an extra Rb atom in organosilicate glass (SiCOH), CH2 bridge fraction 25% (charge state +1, EF at midgap, averaged over the lowest-energy site of each cell) was studied in PBEsol on r2SCAN geometries (remark: not checked against measurements; the glass is a bond-switching model), where its solution energy referenced to bulk Rb equals -1.44 eV and its solution energy with a gas-phase Rb atom as reference equals -2.27 eV.
Within PBEsol on r2SCAN geometries, Ag on Ti's site in TiN (Fm-3m) (remark: not checked against measurements) is found to have a defect formation energy of dissolved Ag, chemical potentials fixed by bulk Ag and bulk Ti of 6.93 eV.